{"formula": "InAl2P2Bi", "sg": "#8", "xc": "PET-OMAD-S (machine-learned potential)", "lowest optical phonon frequency at Γ (imaginary shown as negative) [cm^-1]": 52.42, "Tr(κL)/3 at room temperature [W/(m·K)]": 9.887, "lattice thermal conductivity (κxx + κyy + κzz)/3 at room temperature with one isotope per element [W/(m·K)]": 9.892}